Computed values

Task: estimate the r²SCAN result for SnO2 in I4/m (+2.25% shear, axes [100] and [001]).
Answer: E_strain 1.540 meV/atom and σ_shear 1.434 GPa

Q: What does MACE-MPA-0 (machine-learned potential) give for SiO2 in I4_1/amd (under uniaxial strain of -1% in the [100] direction)?
A: The E_strain is 0.723 meV/atom and the stress along the uniaxial loading direction (positive for tension) is -1.122 GPa.

Task: estimate the PET-OMat-S+D3(BJ) (machine-learned potential) result for KMnF3 in I4/mcm (-3% uniaxial strain along [001]) (remark: not the ground state).
Answer: E_strain 4.335 meV/atom and stress along the uniaxial loading direction (positive for tension) -3.217 GPa

Task: estimate the PET-MAD-S 1.6 (machine-learned potential) result for HgZn3S3Te in R3m ((0001) biaxial strain, ε = +1.6%).
Answer: E_strain 3.574 meV/atom and average in-plane normal stress (+ tensile, − compressive) 1.542 GPa

Task: estimate the SevenNet-l3i5 (machine-learned potential) result for Ca3Ga3Si2SbO14 in P321 ((0001) biaxial strain, ε = +1.5%).
Answer: E_strain 2.839 meV/atom and average in-plane normal stress (+ tensile, − compressive) 2.321 GPa

Task: estimate the PET-OMat-S (machine-learned potential) result for Rh2Ni3 in Immm ((001) biaxial strain, ε = +0.75%).
Answer: E_strain 1.435 meV/atom and average in-plane normal stress (+ tensile, − compressive) 2.498 GPa

Q: What does Stillinger-Weber (force field) give for HgZn3SSe3 in Cm ((001) biaxial strain, ε = +2.4%)?
A: The E_strain is 8.475 meV/atom and the average in-plane normal stress (+ tensile, − compressive) is 2.416 GPa.

Q: What does PET-OMat-S (machine-learned potential) give for Ta5C3P2 in R-3m (uniaxial ε_[0001] = +3%, ε_⊥ = 0)?
A: The E_strain is 10.41 meV/atom and the stress along the uniaxial loading direction (positive for tension) is 8.768 GPa.